At the r²SCAN+D4 level, BiGeTe3 [P21/c] shows an atomic volume of 33.5 Å³ per atom. According to r2SCAN, ZrTiNi2Sn2 [R3m] has a density ρ of 7.54 g/cm^3, a formation energy ΔEcp relative to the most competing phases of 12 meV per atom and a cohesive energy of 5.02 eV atom⁻¹. At the rev-vdW-DF2 level, sulfur(II) bromide [I-42d] shows an atomic volume of 29.7 Å³ per atom. At the r²SCAN+D4 level, GeHCl3 [Pnma] shows a density ρ of 2.42 g/cm^3 and a formation energy ΔEcp relative to the most competing phases of -6 meV per atom. According to HSE06, Cd2(CN2)F2 [P2/m] has a computed minimum vertical gap between the valence and conduction bands of 3.28 eV. According to HSE06, layered perovskite LiLaTiO4 has a computed minimum vertical gap between the valence and conduction bands of 4.16 eV, a density ρ of 5.02 g/cm^3 and a formation energy ΔEcp relative to the most competing phases of 25 meV per atom. According to HSEsol, NaCuAl2Te4 [I-4] has an E_form of -0.59 eV atom⁻¹. According to r2SCAN, SrGaGe [P63mc] has an atomic volume of 25.0 Å³ per atom. According to r²SCAN+rVV10, RbTlS2 [I-4m2] has a computed E_gap of 1.12 eV. At the vdW-DF3-opt2 level, half-Heusler HoAuPb shows an E_form of -0.69 eV atom⁻¹. At the r²SCAN+U level, tetragonal PbVO3 shows a computed E_gap of 1.70 eV. According to r2SCAN, LuFe2SiC [Cmcm] has a density ρ of 8.35 g/cm^3, a formation energy ΔEcp relative to the most competing phases of -24 meV per atom, a cohesive energy of 5.64 eV atom⁻¹ and a N(EF) of 0.33 per eV per atom.